{"compound": "amorphous fluorinated silicon oxide (SiOF) with 7 at.% fluorine (simulation cell Si₃₆F₈O₆₈)", "system": "reaction Si-O + HCl → Si-Cl + H-O of one molecule with one Si-O bond, at one 1.62 Å bond picked for a low product, with the attacked Si bonded to 1 F and 3 O, and the leaving O to 2 Si at an angle of 135° to the bond", "method": "r2SCAN on r2SCAN+rVV10 geometries", "remark": "barely checked against measurements; the glass is a bond-switching model; probably about 0.2 eV too low, to judge by coupled cluster on molecules", "energy of the transition state with respect to the separated reactants (free molecule and glass) [eV]": 1.42, "barrier to reaction from the molecule's energetically most favourable state beside the bond [eV]": 1.58}
{"compound": "cubic Al1 Mo3", "space_group": "No. 223", "system": "ruthenium substitutional on molybdenum", "method": "RPBE + defect scattering theory", "remark": "not checked against measurements", "residual resistivity per atomic percent in the dilute limit [μΩ cm per at.%]": 13.7}